Computed values

Mg4TeSe3 (R3m) was studied in r2SCAN+rVV10, where its bulk modulus K equals 47 GPa.

tetragonal ordered Ga$_{0.5}$Al$_{0.5}$Sb (P$\bar{4}$m2) was studied in r2SCAN+rVV10, where its ρ equals 4.90 g/cc, its decomposition energy (negative if stable) equals 2 meV atom⁻¹ and its energy of cohesion equals 3.31 eV atom⁻¹.

tetragonal HgCd$_3$Zn$_2$Te$_2$Se$_4$ (P$\bar{4}$m2) was studied in r2SCAN+rVV10, where its magnetic moment per atom equals 0.00 Bohr magnetons per atom.

The (20$\bar{1}$) face of monoclinic Bi$_3$Sb$_2$Te$_2$ (C2/m) was studied in r2SCAN+rVV10, where its WF equals 3.75 eV.

Within r2SCAN+rVV10, rhombohedral HgTi$_4$Se$_8$I (R3m) is found to have an atomic volume of 33.9 Å³ per atom.

Within r2SCAN+U+rVV10, Tl23Cu8MoBr48 (P-1) is found to have a ρ of 6.51 g/cc and a decomposition energy (negative if stable) of 16 meV atom⁻¹.

orthorhombic Ca$_3$Mo$_2$O$_9$ (Pnma) was studied in r²SCAN, where its atomic volume equals 18.2 Å³ per atom.

The (100) face of cubic La$_6$Pd$_{16}$In$_7$ (Fm$\bar{3}$m) was studied in r²SCAN, where its E$_{surf}$ equals 1.18 J m-2.